{"compound": "alpha-Al2O3", "space_group": "R-3c, #167", "system": "La-Cl pair (La_Al–Cl_O), charge 0, spin 1/2, about C1 symmetry, nucleus: Al with 6 O at 1.80 to 2.03 Å, 4.9 Å from the atom with the most spin", "method": "HSE06", "remark": "this charge is never the stable one; the isotropic part lacks core polarization", "principal ²⁷Al hyperfine value (smallest in size) [MHz]": 40.7, "principal ²⁷Al hyperfine value (middle in size) [MHz]": 40.9, "principal ²⁷Al hyperfine value (largest in size) [MHz]": 44.7}
{"compound": "AlN", "system": "Pd-for-Al substitution (Pd_Al), charge 0, spin 3/2, about C3v symmetry, nucleus: Al with 4 N at 1.87 to 1.90 Å, 3.11 Å from the atom with the most spin, mean of 3 alike", "method": "HSE06", "remark": "the isotropic part lacks core polarization", "principal ²⁷Al hyperfine value (smallest in size) [MHz]": -0.20, "principal ²⁷Al hyperfine value (middle in size) [MHz]": -1.21, "principal ²⁷Al hyperfine value (largest in size) [MHz]": -1.84}